Computed values

Task: estimate the r2SCAN+rVV10 result for a T-phase (P42/nmc) ZrO2 (112) film with 8 layers of metal ions and vacuum on both sides (indexed on a 3.6 × 3.6 × 5.2 Å cell, with 1 × (O replaced by 2 Cl) on each face per 37 Å² cell) (remark: not checked against measurements; it may have no barrier to the lower form; only metastable).
Answer: diagonal component of the surface stress tensor along the 5.08 Å cell edge (tension positive) -1.68 N/m, surface stress in the in-plane direction orthogonal to the 5.08 Å edge of the surface cell (positive values tensile) 2.05 N/m and surface shear stress magnitude along the 5.08 Å cell vector 0.45 N/m